Calculated properties

Task: estimate the HSE06 hybrid DFT result for Gd substituting for Ti in Ba2TiO4 (space group P21/c) (1 in 4) (remark: doubtful: the cell isn't fully relaxed).
Answer: computed widest gap near the Fermi level 2.585 eV, computed gap between filled and empty levels 2.585 eV, net spin moment of the cell 6 μB and largest spin moment on one atom 6.883 μB